Calculated properties

Crystal & Space group & Case & Functional & Remark & Result \\
\hline
borophosphosilicate glass (BPSG) with 3 B and 2 P atoms per 14 Si atoms (Si28B6P4O75 cell) & - & reaction B-O + H2S → B-SH + H-O of one molecule with one B-O bond, one site chosen for a low-lying TS, bond length 1.37 Å, attacked B neighbors: 3 O, leaving O neighbors: 1 B + 1 Si, B–O–Si angle: 118° & PBE0-D3(BJ) on r²SCAN+rVV10 geometries & not checked against measurements; the glass is a bond-switching model & encounter complex energy relative to the infinitely separated molecule and glass -0.50 eV \\
clean Ge(100)-p(2×2) with buckled dimers & - & surface Ge atom (bonded to 3 Ge, and to N of the adsorbate; 0.6 Å below the adsorbate-free surface's top heavy atom) beside the adsorbed product of the step Ta(NMe2)5 → Ta(NMe2)4* + NMe2*, adsorption density 0.78 nm⁻² & HSE06 ΔSCF on r²SCAN+rVV10 geometries & its lab check passed, but had no case like this; a 3p hole stands in for the 3d one; the product may have lower forms & Ge 3d5/2 BE (vs. E_vac of the adsorbate-free surface, one-point calibration to experiment) 34.47 eV; Ge 3d5/2 core-level shift with respect to the substrate line 0.64 eV \\
amorphous In-Ga-Zn oxide (In:Ga:Zn = 2:3:1) & - & O atom (bonded to 1 In, 1 Ga and 1 Zn; 3.14 Å from the defect) at an O vacancy with one H 2.6 Å away (charge -1; as H on metal; the missing O was bonded to 3 In; the metals nearest to the vacant site are In at 1.5 Å, In at 2.0 Å, In at 2.3 Å, Ga at 3.1 Å and Zn at 3.2 Å) & DFT (r2SCAN) & not checked against measurements; a learned potential made the glass; metals trap two of the electrons, and in HSE06 such forms are almost never as stable as charge +1; without the cell's charged background, about 0.2 eV higher per unit of positive charge; with the core hole its sign may differ & initial-state O 1s core-level binding energy shift relative to the O average in the defect-free film -0.49 eV; defect-induced initial-state shift in the O 1s binding energy of the same atom -0.35 eV \\
Ta2N & P-31m & Mg replacing Ta, chemical potentials bounded by the elemental phases or spontaneous vacancy formation, competing compounds not considered & optB86b-vdW on r²SCAN geometries & not checked against measurements & solution energy of Mg under Ta-rich conditions, relative to bulk Mg 1.08 eV; solution energy of Mg under N-rich conditions, relative to bulk Mg -0.47 eV \\
m-HfO2(001)/a-SiO2 heterostructure & - & Hf atom (bonded to 6 O at 1.95 to 2.33 Å; 2.2 Å from the defect's centre; 1.1 Å into the monoclinic HfO2 from the interface) at an O vacancy (charge +1; spin moment 1 μB; 0.8 Å into the monoclinic HfO2 from the interface) in a stack & PBEsol ΔSCF on HSE06 geometries & atoms' shifts narrowly missed their lab check; one small model of the interface; includes a move of the unpaired electrons, which photoemission may not show; the frozen core made Hf's shifts 21% too large in test molecules & Hf 4f ΔBE, final-state part (with defect minus without, same atom) -0.44 eV \\
interstitial H near the interface of amorphous SiO2 on monolayer MoS2 & - & 5.1 Å into the amorphous SiO2 from interface 2, bonded to 1 O at charge +1, bonded to 1 Si at charge -1 & HISS & one site in one model; its depth differs with its charge; the same calculation in HSE06 missed its lab check & Et − EV (+1/-1, ML MoS2) 2.08 eV \\
NiSi & Pnma & (100) cleavage, MnP-type, b < a < c, cleaved between atomic layers 0.73 Å apart, both faces Si-terminated & RPBE on rescaled r²SCAN geometries & not checked against measurements & rigid W_sep (both faces together, unrelaxed) 3.96 J m-2; maximum traction under rigid separation (estimated at the r2SCAN peak-traction opening) 29.9 GPa \\
amorphous In-Ga-Zn-O (In:Ga:Zn = 3:1:1) & - & O atom (bonded to 4 In; 2.71 Å from the defect) at an O vacancy with one H 2.9 Å away (charge -1; as H on metal; the missing O was bonded to 2 In, 1 Ga and 1 Zn; the metals nearest to the vacant site are Ga at 1.4 Å, In at 2.0 Å, In at 2.2 Å, Zn at 2.4 Å and Ga at 3.2 Å) & DFT (r2SCAN) & not checked against measurements; a learned potential made the glass; the structure isn't a minimum in HSE06; it may ionize in a larger cell; metals trap two of the electrons, and in HSE06 such forms are almost never as stable as charge +1; without the cell's charged background, about 0.2 eV higher per unit of positive charge; with the core hole its sign may differ & initial-state O 1s core-level binding energy shift relative to the O average in the defect-free film 0.46 eV; defect-induced initial-state shift in the O 1s binding energy of the same atom 0.28 eV \\
AlGa3P4 & P-43m & Ag replacing Al, ordered phase of the alloy & r²SCAN with HSE06 band edges & not converged with the cell's size; may be too deep; less sure for a partly filled d or f shell; a charge may not be stable & ε(+/0) − Ev 0.09 eV; Ec − ε(+/0) 2.19 eV \\
Rh(acac)3(ads) → Rh(CH3C(O)CHC(CH2)O)(acac)2(ads) + H(ads) on Al-precovered Rh(111) (11.4 Al/nm²) & - & 1.57 nm² cell, acac: acetylacetonate & r²SCAN+rVV10//rev-vdW-DF2 & the same calculation in rev-vdW-DF2 missed its lab check on clean surfaces' barriers; the layer has a lower arrangement that the search missed; the surface itself rearranges; the search may have missed a lower arrangement of the layer; the slab's lower magnetic state isn't used & energy of the activated complex relative to the reactant in the gas phase -3.28 eV; difference in gas-referenced transition-state energy between the covered and clean surfaces (covered − clean) -0.34 eV \\
ZrHfO4 & P-1 & Re replacing Zr, chemically ordered alloy, growth conditions giving the lowest formation energy, Δμ(Re) = 0 eV, Δμ(Zr) = -6.31 eV with respect to elemental Re and Zr & r²SCAN with HSE06 band edges & not checked against measurements & defect formation energy of the +3 charge state for EF at the valence band edge -4.86 eV; defect formation energy of the +2 charge state for EF at the valence band edge -3.50 eV; defect formation energy of the +1 charge state for EF at the valence band edge -1.60 eV; defect formation energy of the 0 charge state for EF at the valence band edge 1.40 eV; defect formation energy of the -1 charge state for EF at the valence band edge 5.93 eV; defect formation energy of the -2 charge state for EF at the valence band edge 10.57 eV \\
amorphous In-Ga-Zn oxide (In:Ga:Zn = 3:2:1) & - & Ga atom (neighbours O at 1.91, 1.91, 1.92, 1.95 and 2.01 Å; nearest metal In at 3.08 Å), defect-free, quenched sample 5 & DFT (r2SCAN) & not checked against measurements; a learned potential made the glass & initial-state Ga 1s core-level binding energy shift relative to the Ga average in the defect-free film 0.12 eV \\
Cr/Al(100) (single adatom) & - & - & transition-state theory on PBEsol with r²SCAN+rVV10's prefactor & the same calculation in r2SCAN+rVV10 missed its lab check on barriers & adatom hop rate per path along the easy diffusion direction at 25 °C 0.49 s⁻¹; adatom hop rate per path along the easy diffusion direction at 100 °C 200 s⁻¹; adatom hop rate per path along the easy diffusion direction at 250 °C 180000 s⁻¹; adatom hop rate per path along the easy diffusion direction at 400 °C 8.1e+06 s⁻¹ \\
amorphous indium-zinc oxide (1:1 In:Zn) & - & H on metal at an O vacancy holding one H (charge +1) & HSE06 on r²SCAN geometries & such values missed their lab check, which had only other elements; a learned potential made the glass; some sites aren't minima in HSE06; some sites include a lasting rearrangement of the glass & mean ²H abs(C_Q), 6 sites bonded to 1 In and 1 Zn 0.050 MHz; mean ²H abs(C_Q), 3 sites bonded to 1 In and 2 Zn 0.043 MHz \\
tetragonal P42/nmc Hf0.5Zr0.5O2 with Y substituting 6.25% of the cation sites and Cl substituting 3.12% of the anion sites & - & 0 GPa, Hf15Zr15Y2O62Cl2 quasirandom supercell, single configuration & DFT (PBEsol) & not checked against measurements; the tetragonal cell is distorted, and is tetragonal only on average & minimum pseudocubic lattice parameter 5.118 Å; intermediate pseudocubic lattice parameter 5.121 Å; length of the longest pseudocubic cell edge 5.251 Å \\
(32-51) boundary between twin-related grains of close-packed hexagonal Zr & - & - & PBEsol + Landauer transport & the same calculation in r2SCAN missed its lab check & resistance-area product 2.11 fΩ m²; average electron reflection coefficient 52.3 %; Landauer conductance per unit area 0.2475 ×10¹⁵ S/m² \\
MgO & - & Pd replacing Mg, M_tot = 2 μ_B at q = 0, M_tot = 1 μ_B at q = -1 & DD-r²SCAN & such values missed their lab check & emission bandwidth at 0 K for electron capture by a center of charge 0 0.73 eV; free-to-bound emission linewidth at 0 K (hole capture in charge state -1) 0.72 eV \\
wurtzite Al0.67Sc0.33N alloyed with Y at 16.7% of the cation sites & - & (0001) film, equibiaxial strain 0%, one SQS realization (Al24Sc16Y8N48), lowest unconstrained path found for polarization switching in 48 f.u. & HSE06 on r²SCAN+rVV10 geometries & - & theoretical band gap Eg (at the transition state) 3.46 eV \\
amorphous indium-gallium oxide (1:1 In:Ga) & - & O atom (of those within 4 Å) whose 1s level changes most at an O vacancy (charge 0) & HSE06 ΔSCF on r²SCAN geometries & not checked against measurements; a learned potential made the glass; some sites may ionize in a larger cell; some sites aren't minima in HSE06; some sites include a lasting rearrangement of the glass & mean core-level binding-energy shift ΔEB of O 1s (3 sites bonded to 2 In and 2 Ga, zero at the O average of the defect-free film) 0.09 eV; O 1s BE shift vs. the defect-free film's O mean (average of the 3 sites with 3 In as bonded neighbors) -0.53 eV; mean core-level binding-energy shift ΔEB of O 1s (3 sites bonded to 3 In and 1 Ga, zero at the O average of the defect-free film) -0.06 eV; mean core-level binding-energy shift ΔEB of O 1s (5 sites bonded to 1 In and 2 Ga, zero at the O average of the defect-free film) -0.20 eV \\
bare Mo(110) & - & C atom (in C10H24N3W; bonded to 3 H and C; one of 6 alike) of reacted W(NtBu)2(NMe2)2 (split into C10H24N3W (on Mo) and C2H6N (on Mo)), coverage 0.65 per nm² & RPBE ΔSCF on r²SCAN+rVV10 geometries & not checked against measurements; other products may be lower; the hole is probably overscreened in this small cell; a charge-transfer final state, so the main line may lie higher & core-level C 1s binding-energy shift (relative to C bonded to 3 H and C in gaseous W(NtBu)2(NMe2)2, after adding the adsorbate-free surface's work function) 0.04 eV \\
polar orthorhombic (Pca21) HfO2 with Y on 6.25% of the cation sites and V on 6.25% of the cation sites & - & 0 GPa, Hf28Y2V2O64 quasirandom supercell, single configuration & hybrid DFT (HSE06) & - & average clamped static dielectric constant 28.1; long-axis (a) static dielectric constant, strain-clamped 21.7; strain-clamped static dielectric constant εbb 29.8; εc at fixed strain (static, polar axis) 32.8 \\
hydroxylated α-cristobalite SiO2(101) with 4.9 single silanols per nm² & - & reaction O-VCl3* + H2O → O-VCl2(OH)* + HCl (co-reactant's ligand exchange; following O-H* + VCl4 → O-VCl3* + HCl; the grafted V is bonded to one O and one OH of the surface), in-plane supercell area 1.63 nm² & HSE06-D3(BJ)//r²SCAN+rVV10 with a ωB97M-V cluster correction & not checked against measurements & E_ads before reaction (negative = bound) -1.03 eV; E_rxn (separated products vs. separated reactants) 0.11 eV; ΔE_rxn from the separated reactants to the adsorbed products, prior to desorption -0.32 eV; desorption energy of the gas-phase product 0.43 eV \\
bilayer heterojunction with a PtS2 top layer and a polar CuBiP2S6 bottom layer & - & √3×√3/1×1 supercell, twist angle 30°, polar layer strained to match, its polarization pointing away from PtS2, which is on its Cu-free side & r²SCAN+rVV10 & not checked against measurements & PtS2 CB edge vs. vacuum below the polar layer -4.188 eV \\
a-InGaZnO4 cooled at a rate of 3 × 10¹² K/s & - & Zn atom (bonded to 4 O; 3.70 Å from the defect) at an O vacancy holding two H (charge +2; as one H on metal and a hydroxyl; the missing O was bonded to 2 In and 2 Zn; nearest metals In at 2.1 Å, In at 2.1 Å, Zn at 2.2 Å, Zn at 2.5 Å and Ga at 3.4 Å) & DFT (r2SCAN) & such values missed their lab check; a learned potential made the glass & ⁶⁷Zn NQCC (C_Q) -25.6 MHz; quadrupolar asymmetry parameter ηQ 0.53 \\